DFT results

[r2SCAN] Y3SeS2 in Immm, orthorhombic: elastic stiffness constant C44 = 25.4 GPa, elastic stiffness constant C55 = 99.0 GPa, elastic stiffness constant C66 = 24.4 GPa
[r²SCAN+U] xanthiosite (nickel(II) arsenate): elastic stiffness constant C46 = -3.2 GPa
[r2SCAN] Ba7Ir(BO3)6 in R-3, rhombohedral: elastic stiffness constant C11 = 100 GPa, elastic stiffness constant C12 = 41.7 GPa, elastic stiffness constant C13 = 61.2 GPa, elastic stiffness constant C33 = 142 GPa, elastic stiffness constant C44 = 32.9 GPa, elastic stiffness constant C14 = -0.9 GPa
[r2SCAN] YTiO3F in C2/m, monoclinic: elastic stiffness constant C46 = -12.8 GPa
[r²SCAN+rVV10] C28H34N4O2 in P-1, triclinic: elastic stiffness constant C24 = -18.7 GPa, elastic stiffness constant C25 = -1.7 GPa, elastic stiffness constant C26 = -4.8 GPa, elastic stiffness constant C34 = -2.7 GPa, elastic stiffness constant C35 = -0.4 GPa, elastic stiffness constant C36 = -1.2 GPa
[r²SCAN+U] NdFeO3 in Pnma: elastic stiffness constant C11 = 253 GPa, elastic stiffness constant C12 = 130 GPa, elastic stiffness constant C13 = 141 GPa, elastic stiffness constant C22 = 294 GPa, elastic stiffness constant C23 = 136 GPa, elastic stiffness constant C33 = 303 GPa
[r²SCAN+rVV10] Ba3LaY2Te6 in C2/m: elastic stiffness constant C11 = 78.3 GPa, elastic stiffness constant C12 = 23.1 GPa, elastic stiffness constant C13 = 37.4 GPa, elastic stiffness constant C22 = 78.9 GPa, elastic stiffness constant C23 = 37.6 GPa, elastic stiffness constant C33 = 70.4 GPa
[r²SCAN+U] NaCo2As3O10 in P-1: elastic stiffness constant C44 = 33.1 GPa, elastic stiffness constant C55 = 38.7 GPa, elastic stiffness constant C66 = 31.1 GPa, elastic stiffness constant C14 = -1.5 GPa, elastic stiffness constant C15 = 8.0 GPa, elastic stiffness constant C16 = 4.0 GPa
[r2SCAN] V4Ga3Al2 in C2/m, monoclinic: elastic stiffness constant C44 = 111 GPa, elastic stiffness constant C55 = 65.4 GPa, elastic stiffness constant C66 = 131 GPa, elastic stiffness constant C15 = -16.2 GPa, elastic stiffness constant C25 = -14.1 GPa, elastic stiffness constant C35 = 0.6 GPa
[r2SCAN] ZrWB2 in Amm2, orthorhombic: elastic stiffness constant C11 = 520 GPa, elastic stiffness constant C12 = 154 GPa, elastic stiffness constant C13 = 147 GPa, elastic stiffness constant C22 = 478 GPa, elastic stiffness constant C23 = 164 GPa, elastic stiffness constant C33 = 370 GPa
[r²SCAN+rVV10] lanthanum yttrium sulfide in P21/m, monoclinic: elastic stiffness constant C46 = 2.3 GPa
[r2SCAN] Mg2VN3 in Cmc21, orthorhombic: elastic stiffness constant C44 = 79.5 GPa, elastic stiffness constant C55 = 79.5 GPa, elastic stiffness constant C66 = 57.7 GPa
[r2SCAN] potassium silver nitrate in P21/c, monoclinic: elastic stiffness constant C11 = 43.5 GPa, elastic stiffness constant C12 = 23.3 GPa, elastic stiffness constant C13 = 22.6 GPa, elastic stiffness constant C22 = 49.3 GPa, elastic stiffness constant C23 = 17.7 GPa, elastic stiffness constant C33 = 33.1 GPa
[r2SCAN] La2SiO4(CO3) in P-1, triclinic: elastic stiffness constant C11 = 182 GPa, elastic stiffness constant C12 = 79.3 GPa, elastic stiffness constant C13 = 64.0 GPa, elastic stiffness constant C22 = 196 GPa, elastic stiffness constant C23 = 82.3 GPa, elastic stiffness constant C33 = 192 GPa
[r²SCAN+rVV10] Ba2HfSeS3 in Immm, orthorhombic: elastic stiffness constant C44 = 22.4 GPa, elastic stiffness constant C55 = 21.9 GPa, elastic stiffness constant C66 = 24.3 GPa
[r²SCAN+rVV10] MgZrSe3 in P21/m: elastic stiffness constant C46 = 2.7 GPa